Computed values

With optB88-vdW//rev-vdW-DF2, we obtain for Al(CH3)2Cl* → Al(CH3)2* + Cl* on Al/Ni-terminated NiAl(110) with 2.4 acac per nm² (1.64 nm² cell, acac: acetylacetonate) (remark: the same calculation in rev-vdW-DF2 missed its lab check on clean surfaces' barriers; the saddle has no imaginary mode on a rigid slab; the clean surface's cell may differ in width) an E_TS(covered) − E_TS(clean), both relative to the gas phase of -0.29 eV. With r²SCAN+rVV10, we obtain for the removal of one surface atom as SiF4(g) on Si(111) with a full top-site F termination (one F per top Si atom) after adsorbing 10.4 F per nm² (periodic surface cell, 1.15 nm² in area) (remark: not checked against measurements; a rebuilt layer, which a real surface needn't reach; an upper bound) an E_removal (easiest site found, any ligands from the surface) of 0.93 eV. Calculations on V_O with NH added near the interface of o-Hf0.5Zr0.5O2(100) on a-SiO2 (within orthorhombic-phase Hf0.5Zr0.5O2 at a distance of 0.3 Å from interface 1) with HISS (remark: one site in one model; shallow levels aren't counted; the passivant doesn't stay bonded at the defect; the defect moves or rebonds away from this site; includes a wider rearrangement of the stack; a more oxidized form may be more stable; its depth differs with its charge) yield a stable charge state (E_F at VBM of orthorhombic Hf0.5Zr0.5O2) of 6 e and a favoured charge state with the Fermi level at the conduction band edge of orthorhombic Hf0.5Zr0.5O2 of -1 e. With PBE0-D3(BJ) on r²SCAN+rVV10 geometries, we obtain for the reaction Si-O + HBr → Si-Br + H-O of one molecule with one Si-O bond in non-crystalline La2Si2O7 (at one 1.68 Å bond chosen for a low-energy saddle point, where the Si under attack has 4 O neighbours and the leaving O has 2 Si and 1 La, its other bonds lying at 115° and 122° to this one) (remark: the same calculation in r2SCAN+rVV10 missed its lab check on reaction energies; a learned potential made the glass; other bonds change too; the search is unsure in glasses with a metal; the molecule splits at another bond first) a reaction energy ΔE referenced to the isolated molecule and the bare glass, negative if favorable of 0.61 eV. With DFT (r2SCAN), we obtain for a Zn atom (bonded to 3 O; to 4 O without the defect; 2.44 Å from the defect) at an O vacancy (charge 0; the missing O was bonded to 1 Ga and 3 Zn; nearest metals Zn at 1.6 Å, Ga at 1.6 Å, Zn at 2.4 Å, Zn at 2.4 Å and Ga at 3.2 Å) in amorphous Ga-Zn oxide (Ga:Zn = 1:5) (remark: such values missed their lab check; a learned potential made the glass) a ⁶⁷Zn quadrupole coupling constant (C_Q) of 46.3 MHz and an asymmetry η_Q of the quadrupole coupling tensor of 0.26. Calculations on an individual Mo adatom on Rh(111) in the presence of 0.25 ML of coadsorbed N with r²SCAN+rVV10 (remark: not checked against measurements; the slab's magnetism may be an artefact; the added element's arrangement is assumed) yield a hopping barrier along the easiest diffusion direction of 1.038 eV. With hybrid DFT (HSE06), we obtain for Fe(Si) in 3C-carborundum (3C polytype, charge -1, spin 5/2, about Td symmetry, nucleus: Si with 4 C at 1.85 to 1.89 Å, 3.08 Å from the atom with the most spin, mean of 12 alike) a Voronoi spin population of the atom of 0.020 electrons, a net s-electron spin within the atom's projector augmented-wave sphere of 0.002 electrons, an atomic p spin population ρ_p (PAW sphere) of 0.004 electrons and a N_d↑ − N_d↓ in the atom's PAW sphere of 0.006 electrons. With hybrid DFT (HSE06), we obtain for oxygen interstitial near the heterointerface of an amorphous HfO2 film on amorphous InGaZn4O7 (depth of 0.1 Å in amorphous HfO2 from interface 2, 1 O neighbor(s) in charge state +2, 2 Hf and 1 In neighbor(s) in charge state -2) (remark: one site in one model; this method missed its lab check) a one third of the trace of the 17O hyperfine tensor A, atom with the most spin, charge state +1 of -48.1 MHz. Calculations on an O atom (neighbours Ga at 1.84 Å (which has 4 O), Ga at 1.87 Å (5 O), Zn at 2.08 Å (4 O), Zn at 2.17 Å (5 O); 2.47 Å from the defect) at an O vacancy (charge +2; the missing O was bonded to 3 Ga; nearest metals Ga at 2.4 Å, Ga at 2.5 Å, Ga at 2.6 Å, Ga at 2.8 Å and Zn at 3.0 Å) in a-GaZnO (Ga:Zn = 2:1) (broadened by 1 eV, energy scale aligned to the experimental peak of ZnO) with r²SCAN with half a core hole (remark: such values missed their lab check; a learned potential made the glass; includes a lasting rearrangement of the glass) yield a leading-edge position of the O K-edge XAS at σ_abs = 0.25 Mb of 533.18 eV, an intensity-weighted mean energy of the O K-edge absorption (528–548 eV) of 539.36 eV, a position of the 1st of 2 absorption peaks at the O K edge of 535.4 eV and an O K-edge NEXAFS peak energy (2nd peak out of 2) of 537.4 eV. Calculations on an ordered monolayer of the silanetriol C6H8O3Si (O-H* + R-Si(OH)3 → O-Si(OH)2R* + H2O, R = phenyl) on α-quartz SiO2(10-10) with 7.6 vicinal silanols per nm² (3.82 molecules per nm², 2 per cell) with rev-vdW-DF2 (remark: this kind of calculation missed its lab check; the silanes aren't cross-linked) yield a coating thickness t (highest atom of the surface before coating to highest atom of the monolayer, H ignored) of 5.6 Å. Calculations on model 4 of an O vacancy near the interface of SiO2 on polar 4H-SiC faces (5.1 Å into the amorphous SiO2 from interface 1, the Si face, (0001), of 4H-SiC against SiO2, total charge 0, reaction: Si-Si + a free H atom → Si• + H-Si, or a bridge of H) with RPBE (remark: one path at one site in one model; may include a change elsewhere in the stack; not checked against measurements) yield an energy of the transition state relative to the final state of 2.26 eV. With DFT (r2SCAN), we obtain for a Zn atom (bonded to 4 O; 3.74 Å from the defect) at an O vacancy holding one H (charge -1; as H on metal; the missing O was bonded to 1 In, 1 Ga and 2 Zn; nearest metals Ga at 1.9 Å, Zn at 2.1 Å, In at 2.4 Å, Zn at 2.6 Å and In at 3.3 Å) in amorphous In-Ga-Zn oxide (In:Ga:Zn = 1:1:4) (remark: such values missed their lab check; a learned potential made the glass; it may ionize in a larger cell; metals trap two of the electrons, and in HSE06 such forms are almost never as stable as charge +1) a ⁶⁷Zn quadrupole coupling constant (C_Q) of 15.7 MHz and an asymmetry η_Q of the quadrupole coupling tensor of 0.78. Calculations on As(i) in orthorhombic diantimony trisulfide with r²SCAN+rVV10 with HSE06 band edges (remark: a lower state may be missing) yield a transition level ε(+1/+3) measured from the VBM of 0.89 eV, a transition level ε(+1/+3) measured down from the CBM of 0.93 eV, a transition level ε(−1/+1) measured from the VBM of 1.11 eV, a transition level ε(−1/+1) measured down from the CBM of 0.72 eV, a transition level ε(−3/−1) measured from the VBM of 1.43 eV and a transition level ε(−3/−1) measured down from the CBM of 0.40 eV. With LAK on r²SCAN geometries, we obtain for an O atom (bonded to 2 In and 1 Ga; 2.96 Å from the defect) at an O vacancy with one H 2.7 Å away (charge -1; as H on metal; the missing O was bonded to 1 In, 1 Ga and 1 Zn; the metals nearest to the vacant site are Zn at 1.8 Å, In at 1.8 Å, In at 2.8 Å, In at 2.9 Å and Ga at 3.1 Å) in amorphous In-Ga-Zn oxide (In:Ga:Zn = 4:2:3) (remark: such values missed their lab check; a learned potential made the glass; metals trap two of the electrons, and in HSE06 such forms are almost never as stable as charge +1) an electric quadrupole coupling constant C_Q of the O-17 nucleus of 5.15 MHz. With optB88-vdW//rev-vdW-DF2, we obtain for the reaction NH3* + I* → NH2* + HI* on Al-terminated Ni2Al3(10-11) (remark: the same calculation in rev-vdW-DF2 missed its lab check; the path's real top is probably higher; only an estimate, as no saddle converged) an activation energy relative to the separately adsorbed reactants of 1.95 eV. With r²SCAN-D4//ωB97X-D3(BJ), we obtain for the gas-phase dissociative ionization e⁻ + YCp2H → YCp2⁺ + H + 2 e⁻ (remark: not checked against measurements) a 0 K thermochemical limit for the reaction of 7.87 eV. Calculations on W on C's site in C in Fd-3m (net spin 0 μB at charge -2 and 1 μB at charge -3) with hybrid DFT (HSE06) (remark: an unsure charge correction; such values missed their lab check) yield a Franck–Condon energy E_FC in final charge state -2, from the ground-state geometry of initial charge state -3 of 0.37 eV, a S (q = -2, from the q = -3 geometry) of 11, an effective phonon frequency ħΩ for charge state -2 in the -2/-3 configuration coordinate diagram of 35 meV, a Franck–Condon energy E_FC in final charge state -3, from the ground-state geometry of initial charge state -2 of 0.52 eV, a S (q = -3, from the q = -2 geometry) of 17 and an effective phonon frequency ħΩ for charge state -3 in the -2/-3 configuration coordinate diagram of 31 meV. Calculations on the reaction O-H* + SiH3(NiPr2) → O-SiH3* + HNiPr2 (first ligand exchange) on OH- and H-capped Si0.5Ge0.5(100) (OH on the Si, H on the Ge of each dimer, on alternate sides of the row) (slab model with a 1.22 nm² lateral cell) with r²SCAN+rVV10 (remark: this method missed its lab check on barriers; one random arrangement of the alloy) yield an activation barrier from the adsorbed state of 0.40 eV, a transition-state energy relative to the separated reactants of -0.33 eV, a barrier for the back reaction of the adsorbed products of 0.86 eV and an overall reaction barrier, maximum energy rise from any state to a subsequent state, including product desorption of 0.40 eV. Calculations on the O vacancy at the threading edge (a-type) dislocation in ZnO (zinc monoxide) in P6_3mc (Burgers vector 1/3⟨11-20⟩, line along [0001], glide plane (1-100), core structure: 8 ring, one defect per 10.4 Å of line) with DFT (r2SCAN) (remark: this method missed its lab check in Si) yield an E_b to the dislocation (E_b > 0 attractive), E_F − E_VBM = 0.18 eV of 1.93 eV and an E_b to the dislocation (E_b > 0 attractive), E_F − E_VBM = 1.19 eV of 1.36 eV. Calculations on Ti on Hf's site in HfO2 in Pca21 (charge -2, spin 1, about C1 symmetry, nucleus: Hf with 7 O at 2.06 to 2.23 Å, 3.38 Å from the atom with the most spin) with DD-PBE0 on HSE06 geometries (remark: hardly checked against measurements for such a metal; the electron may be partly the host's own; the isotropic part lacks core polarization) yield a ¹⁷⁷Hf Fermi contact hyperfine interaction of 3.56 MHz and a dipolar ¹⁷⁷Hf hyperfine coupling constant T (A∥ = a_iso + 2T) of -0.13 MHz. Calculations on the band of the symmetric C-H stretch of CH3 bonded to Si (one mode per cell) at the reacting site after the step SiMe3* → SiMe2* + Me* (earlier: SiMe3(NMe2) dissociates at its bond to NMe2) on adsorbate-free Ru(0001) (computational cell 1.0 nm² in area) with rev-vdW-DF2 (remark: not checked against measurements; the product may have lower forms) yield an IR intensity per cell from the dynamic dipole normal to the surface of 5.5 km/mol. Calculations on the (V_O + H) complex near the interface of Al-doped HfO2/SiO2 on Si(001) (0.5 Å into the amorphous SiO2 from interface 2, the first interface of SiO2 with HfO2) with HISS (remark: one site in one model; not checked against measurements) yield a binding energy with respect to atomic H (positive = exothermic binding), q = 0 → 0 of 0.80 eV. With r²SCAN+rVV10, we obtain for a surface O atom (bonded to Ge, and to Ga of the adsorbate; level with the adsorbate-free surface's top heavy atom) beside the adsorbed product of the step O-H* + GaMe3 → O-GaMe2* + CH4 on Ge(100)-(2×1), with one OH and one H on each dimer, and every OH on the same side of the row (coverage 0.78 per nm²) (remark: the product may have lower forms) an O-Ge bond distance of 1.74 Å and a d(O–Ga_ads) of 1.86 Å. With r²SCAN ΔSCF, we obtain for a Ga atom (with a share of the trapped electrons; neighbours O at 1.89, 1.97 and 2.02 Å; H at 2.05 Å; nearest metal Ga at 2.40 Å; 1.69 Å from the defect) at an O vacancy holding one H (charge -1; as H on metal; the missing O was bonded to 1 In and 2 Ga; nearest metals Ga at 1.7 Å, Ga at 2.1 Å, Ga at 2.5 Å, In at 3.2 Å and In at 3.4 Å) in amorphous In-Ga-Zn oxide (In:Ga:Zn = 1:2:1) (remark: not checked against measurements; a learned potential made the glass; metals trap two of the electrons, and in HSE06 such forms are almost never as stable as charge +1; includes a lasting rearrangement of the glass; without the cell's charged background, about 0.2 eV higher per unit of positive charge) a Ga 2p binding energy relative to the average for gallium in the defect-free film of -0.49 eV.